Calculated properties

Compound, Case, Functional, Remark, Result
thermal ALD of HfSi from the precursor HfF4 with Si2Cl6 as second and H2 as third reactant on Si-terminated HfSi(210) (axes b < c < a), "doses: 10 Pa for 2 s then 100 Pa for 10 s then 100 Pa for 10 s, with 5 s purges", a mean-field microkinetic model on optB88-vdW//rev-vdW-DF2 (worse than guessing on published processes), "this model missed its lab check; some by-products' volatility is assumed; no growth of HfSi, with solid HfCl3 favoured; that may be false, as this functional puts deposition too far uphill", net Hf atom uptake per ALD cycle at 100 °C 0.00 atoms/nm²; net Si atom uptake per ALD cycle at 100 °C -0.0085 atoms/nm²; net Hf atom uptake per ALD cycle at 200 °C 0.00 atoms/nm²; net Si atom uptake per ALD cycle at 200 °C 0.00 atoms/nm²
Al_Hf point defect close to the interface of amorphous HfO2 on amorphous Al2O3, "d = 2.2 Å from interface 2 into a-HfO2, local coordination 6 × O", r²SCAN, one site in one model; involves a charge at which the stack's own anions bond to each other; not converged with the cell's size; the same calculation in HSE06 missed its lab check, defect effective U parameter centered on charge state 0 -0.07 eV
atomic H adsorbed on Ru(10-15) precovered with 1.2 dmpd per nm², "1.69 nm² cell, dmpd: 2,4-dimethylpentadienyl", RPBE//rev-vdW-DF2, the same calculation in rev-vdW-DF2 missed its lab check on clean surfaces; the clean surface's cell may differ in width, shift in adsorption energy vs. the clean surface (positive if weaker) -0.02 eV
In2O3 (amorphous), "O atom (bonded to 4 In; 2.83 Å from the defect) at interstitial H (charge -1; as a hydroxyl; nearest metals In at 2.6 Å, In at 2.7 Å, In at 2.9 Å, In at 3.2 Å and In at 3.2 Å)", r²SCAN, "such values missed their lab check; a learned potential made the glass; metals trap two of the electrons, and in HSE06 such forms are almost never as stable as charge +1; includes a lasting rearrangement of the glass", ¹⁷O quadrupolar coupling constant C_Q 3.24 MHz; electric-field-gradient (EFG) asymmetry η 0.28
gas-phase dissociative electron attachment e⁻ + PMe2(NiPr2) → PMe2⁻ + NiPr2, -, PBE0-D3(BJ)//ωB97X-D3(BJ), not checked against measurements, thermochemical onset at 0 K 2.30 eV
SiHF* dissociation to SiH* + F* on the Ti5Si3(0001) surface exposing both Si and Ti, -, harmonic transition-state theory on RPBE//rev-vdW-DF2, "the program warned about an electronic state; the barrier may be too low, as DFT didn't follow the whole path", "log₁₀ of the forward rate constant kf (s⁻¹) at 200 °C 11.6; log₁₀ of the forward rate constant kf (s⁻¹) at 300 °C 11.9; log₁₀ of the forward rate constant kf (s⁻¹) at 400 °C 12.1; log10 of the reverse rate constant in s⁻¹ at 300 °C, per site at unit coverages 5.0"
the reaction CH3OH* → CH3O* + H* on Ir(111) precovered with 1.9 (EtCp) per nm², 1.61 nm² cell, RPBE//rev-vdW-DF2, any barrier to entering the layer is left out, "Ea,app (from the gas-phase reactant) 1.17 eV"
"fluorinated monoclinic HfO2(-111), with 18.3 F per nm²", "surface Hf atom (bonded to 4 F and 4 O; 2.2 Å below the adsorbate-free surface's top heavy atom; one of 2 alike) beside intact adsorbed CoCp(CO)2, coverage 0.76 per nm²", r2SCAN on r2SCAN+rVV10 geometries, "the surface is metastable, as it has a lower form; a bond of the surface opens; less sure, as electrons probably drifted into a level that the hole pulls down", "Bader charge on Hf in the core-hole state, including the charge of the hole 2.89 e"